Calculated properties

Calculations on Rb2SnCl4I2 [I4/mmm] with OFR2 yield a calculated minimum direct band gap of 1.378 eV.
With PET-MAD-S 1.6+D3(BJ) (machine-learned potential), we obtain for ordered In0.2Ga0.8P0.8Sb0.2 [Imm2] (-2% isotropic strain within the (001) plane) a V/N of 21.8 Å3/atom.
With DFT-PBEsol, we obtain for ordered CdSe0.25Te0.25S0.5 [Amm2] a V/N of 27.6 Å3/atom.
With PBEsol+U, we obtain for CaPd3B [Pm-3m] a density of states within about 0.2 eV of the Fermi energy of 0.719 states/eV per atom.